Simulation summary

HSE06 predicts that Zn4MgS5 in Pmn21, orthorhombic has a calculated least direct gap of 3.35 eV. PBEsol predicts that Rh4VTiMg2 in Fd-3m, cubic has a volume of 14.0 Å³ per atom. r2SCAN gives hexagonal yttrium oxide sulfide in P-3m1, trigonal a mean electron effective mass of 0.70 electron masses. r2SCAN gives Re6GaAs13 in R3m a net magnetic moment of 0.00 μB per atom. r2SCAN+rVV10 predicts that Gd20O37 in C2/m, monoclinic has a density of 8.08 g/cm³, an energy above competing phases of 39 meV/atom and a cohesive energy of 6.66 eV/atom. HSE06 predicts that ScY3O6 in Ia-3, cubic has a net magnetic moment of 0.00 μB per atom. r2SCAN gives Zr9Li18AsN17 in P3m1, trigonal a shear modulus of 100 GPa and a Young's modulus of 236 GPa. r2SCAN+rVV10 predicts that Au2CaF12 in P-4m2, tetragonal has a barrier to sliding of 3.24 meV/Å² and a barrier to sliding, at the harder gap if there are two of 3.24 meV/Å². r2SCAN predicts that Ba3La2Si3O12 in Ia-3d has a density of 5.20 g/cm³, an energy above competing phases of 118 meV/atom and a cohesive energy of 6.39 eV/atom. r2SCAN gives Ga2Ru5Zr2 in Cmcm, orthorhombic (remark: the magnetic order is undecided) a largest atomic moment of 0.36 μB, a magnetisation of 0.05 T, a size of the spin polarisation at Fermi level of 42 % and a lead of parallel spins over the best other order of 0.0 meV per magnetic atom. r2SCAN+U predicts that Co3CuLi5Si3O12 in Pc, monoclinic has a net magnetic moment of 0.00 μB per atom. r2SCAN predicts that Ba4NaSiS4 in I-4, tetragonal has a net magnetic moment of 0.00 μB per atom. r2SCAN predicts that the (001) surface of SrLuCuS3 in Cmcm has a surface energy of 0.74 J/m². HSE06 gives Be2Si2C3 in P42/nmc, tetragonal a calculated least direct gap of 1.76 eV. r2SCAN+rVV10 gives GaRh3As2 in P21/m, monoclinic a density of 9.55 g/cm³, an energy above competing phases of 48 meV/atom, a cohesive energy of 5.00 eV/atom and a states at Fermi level of 0.30 per eV per atom. r2SCAN+U predicts that Cs16Li16Co7O32B in P1, triclinic has a density of 4.41 g/cm³ and an energy above competing phases of 23 meV/atom.